Simulation summary

1. Al-As bond oxidation in an aqueous medium with Br2 as the oxidizing agent (AlAs represented by an AlCl2(H2O)-AsH2 cluster), stepwise oxidation mechanism, 3 additional explicit waters, etchant concentration 1 mol/L: LC-ωPBE-D3(BJ)/SMD//B3LYP-D4 (remark: this method missed its lab check; the change with temperature is unreliable; rough, as its top isn't a saddle; the metal has fewer neighbors than in many solids, so may react far more easily than its film; the metal may hold too few waters; ωB97M-V's barriers on metals are below measured ones) common logarithm of the transition-state theory (TST) rate per bond per second in 1 molar etchant at 80 °C 10.5
2. HF-induced splitting of Si(OH)F2-OSiH3 (SiO2 model cluster) at its Si–O bond under aqueous conditions, associative pathway, 6 additional explicit waters, etchant concentration 1 mol/L: ωB97M-V/C-PCM//B3LYP-D4 (remark: this method missed its lab check; the change with temperature is unreliable) common logarithm of the transition-state theory (TST) rate per bond per second in 1 molar etchant at 80 °C 5.2
3. the aqueous cleavage of the Si-N bond of Si(NH2)2(OH)-NH2 (a cluster model of silicon nitride) by water (helped by NH3), 3 further explicit waters, etchant at 1 mol/L, direct path with no adduct: LC-ωPBE-D3(BJ)/SMD//B3LYP-D4 (remark: this method missed its lab check; the change with temperature is unreliable; ωB97M-V's Si-N barriers are far below those from measured etch rates) common logarithm of the transition-state theory (TST) rate per bond per second in 1 molar etchant at 80 °C 2.8
4. wet-etch step in which aqueous HF2⁻ breaks the SiH2-Si bond on a Si(100)-like edge of the H-capped Si10 cage, associative pathway, 3 additional explicit waters, etchant concentration 1 mol/L: ωB97M-V/C-PCM//B3LYP-D4 (remark: this method missed its lab check; rough, as its top isn't a saddle; B3LYP-D4 and ωB97M-V disagree, so the saddle may be misplaced) common logarithm of the transition-state theory (TST) rate per bond per second in 1 molar etchant at 25 °C -3.1
5. In-P bond-breaking step in wet etching of InP (modeled by the In(OH)2(H2O)-PH2 cluster) by liquid water, no further explicit waters, etchant at 1 mol/L, hydrolysis: r2SCAN-D4/SMD//B3LYP-D4 (remark: this method missed its lab check; the change with temperature is unreliable; the metal has fewer neighbors than in many solids, so may react far more easily than its film; the metal may hold too few waters; ωB97M-V's barriers on metals are below measured ones) log10 of the pseudo-first-order Eyring rate constant per bond in s⁻¹ at 80 °C in pure water -0.7, log10 of the pseudo-first-order Eyring rate constant per bond in s⁻¹ at 160 °C in pure water 0.8
6. aqueous cleavage of the Si-N bond of SiCl(OH)2-NHSiH3 (a cluster model of nitride with leftover Cl) by H2PO4⁻, associative pathway, 3 additional explicit waters, etchant concentration 1 mol/L: PBE0-D3(BJ)/SMD//B3LYP-D4 (remark: this method missed its lab check; the change with temperature is unreliable; ωB97M-V's Si-N barriers are far below those from measured etch rates) common logarithm of the transition-state theory (TST) rate per bond per second in 1 molar etchant at 80 °C 8.1, common logarithm of the transition-state theory (TST) rate per bond per second in 1 molar etchant at 160 °C 7.0
7. the aqueous cleavage of the Si-Si bond of SiF2-Si on an edge of a ten-atom cage cut from silicon and capped with H, as on a (100) face (a cluster model of silicon) by HF with H3O⁺, 3 further explicit waters, etchant at 1 mol/L, its parts already together, associative path: r2SCAN-D4/SMD//B3LYP-D4 (remark: this method missed its lab check; the change with temperature is unreliable; B3LYP-D4 and ωB97M-V disagree, so the saddle may be misplaced) per-bond log10 TST rate (rate in s⁻¹) for 1 M preassociated etchant at T = 80 °C -3.5
8. OH⁻-mediated Si–O bond scission in aqueous Si(OH)3-OSn(OH)3 (a molecular model of tin silicate), associative pathway, 3 additional explicit waters, etchant concentration 1 mol/L: PBE0-D3(BJ)/SMD//B3LYP-D4 (remark: this method missed its lab check; the change with temperature is unreliable; the metal has fewer neighbors than in many solids, so may react far more easily than its film; the metal may hold too few waters; forms with a further bridge, which can be much lower, were left out) common logarithm of the transition-state theory (TST) rate per bond per second in 1 molar etchant at 80 °C 1.6